Computed values

crystal & functional & Co-C distance (reacting bond in the first reactant) [Å] & Co-C Mayer bond order (reacting bond in the first reactant) & Hirshfeld charge on the Co in the first reactant [e] & H-I distance (reacting bond in the second reactant) [Å] & H-I Mayer bond order (reacting bond in the second reactant) \\
\hline
protolytic elimination of CH3CHCH2 from Co(CH2CHCH2)(CO)3 + HI to form CoI(CO)3 in the gas phase & ωB97X-D3(BJ) & 1.99 & 1.93 & -0.02 & 1.61 & 0.99 \\